First-principles data

1. Al3PAsSb [P3m1], neutral arsenic monovacancy (VAs) (site 2 of 2), 48-atom supercell, elemental reference states: PET-OMat-S+D3(BJ) (machine-learned potential) formation energy 3.5 eV
2. NaY3SiS7 [P6_3], neutral native sodium interstitial (Na_i), 24-atom supercell, elemental reference states: PET-OMat-S (machine-learned potential) formation energy 1.2 eV
3. ordered Al2Ge0.5Si0.5O5 [Amm2], neutral aluminum monovacancy (VAl) (site 1 of 2), 48-atom supercell, elemental reference states: DFT-r2SCAN formation energy 13.0 eV
4. MgRhNiIn [F-43m], neutral antisite indium on the nickel sublattice (InNi), 32-atom supercell, elemental reference states: DFT-r2SCAN formation energy 1.3 eV
5. YPd3Al2 [P6_3/mmc], neutral interstitial carbon (C_i), 36-atom supercell, elemental reference states: DFT-PBEsol formation energy 1.7 eV
6. Ba2SnBiO6 [Fm-3m], neutral barium monovacancy (VBa), 40-atom supercell, elemental reference states: DFT-PBEsol formation energy 6.5 eV
7. ordered W0.5Mo0.5SSe [P-6m2], neutral antisite molybdenum on the tungsten sublattice (MoW) (next to 6 S), 36-atom supercell, elemental reference states: rVV10 formation energy -0.2 eV
8. ordered CsNa0.5Li1.5As [Pm], neutral lithium monovacancy (VLi) (next to 3 As, 1 Li and 2 Na), 32-atom supercell, elemental reference states: DFT-r2SCAN formation energy 1.2 eV
9. cadmium oxide [P6_3mc], neutral oxygen monovacancy (VO) (site 2 of 2), 32-atom supercell, O-rich conditions: DFT-HSE06 (remark: doubtful: it includes the strain energy of another functional's geometry) formation energy 2.5 eV
10. PtSiSb [Pbca], neutral antisite antimony on the platinum sublattice (SbPt), 24-atom supercell, elemental reference states: DFT-HSE06 (remark: doubtful: it includes the strain energy of another functional's geometry) formation energy 4.5 eV
11. CaY2Pd [P4/mmm], neutral Pd vacancy, 32-atom cell, from the pure elements: DFT-HSE06 (remark: doubtful: it includes the strain energy of another functional's geometry) formation energy 2.6 eV
12. KNaZn3O4 [Cm], neutral O vacancy (next to 3 Zn), 27-atom cell, from the pure elements: DFT-r2SCAN formation energy 4.0 eV
13. LaScAl2 [Fm-3m], neutral aluminum monovacancy (VAl), 64-atom supercell, elemental reference states: PET-MAD-S 1.6 (machine-learned potential) formation energy 0.3 eV
14. Mg15Sc [P-6m2], neutral interstitial hydrogen (H_i), 48-atom supercell, Sc-rich conditions: PET-OMat-S (machine-learned potential) formation energy -0.3 eV
15. Ta3Mo [Fm-3m], neutral Ta vacancy (next to 4 Mo and 4 Ta), 32-atom cell, Ta-rich: DFT-r2SCAN formation energy 3.5 eV
16. TiMnRuSi [F-43m], neutral Ru-on-Ti antisite, 32-atom cell, from the pure elements: DFT-r2SCAN formation energy 1.9 eV
17. Ba2SrPd9 [C2/m], neutral barium monovacancy (VBa), 36-atom supercell, elemental reference states: DFT-PBEsol (remark: doubtful: it relaxed to a cell whose proportions differ from the given one's by over 8%) formation energy 3.0 eV
18. ThOHCl [R-3m], neutral chlorine monovacancy (VCl), 32-atom supercell, elemental reference states: MACE-MPA-0+D3(BJ) (machine-learned potential) formation energy 4.3 eV
19. CaB2N4H16 [C2/m], neutral antisite boron on the nitrogen sublattice (BN), 69-atom supercell, elemental reference states: rVV10 formation energy 0.1 eV
20. Y3Mn2Ge7 [P2/m], neutral manganese monovacancy (VMn), 24-atom supercell, elemental reference states: DFT-PBEsol formation energy 0.7 eV
21. Sc6InAl5 [Immm], neutral scandium monovacancy (VSc) (next to 7 Al, 1 In and 6 Sc), 24-atom supercell, elemental reference states: DFT-r2SCAN formation energy 1.2 eV
22. TaNb5V2C4 [Pm], neutral Ta-on-Nb antisite (site 1 of 5), 24-atom cell, from the pure elements: DFT-PBEsol formation energy -0.2 eV
23. CaIr2SiGe [I4mm], neutral iridium monovacancy (VIr), 25-atom supercell, elemental reference states: PET-OMat-S (machine-learned potential) formation energy 1.8 eV
24. HfZr3CN3 [P4mm], neutral antisite zirconium on the hafnium sublattice (ZrHf), 32-atom supercell, elemental reference states: DFT-r2SCAN formation energy -0.1 eV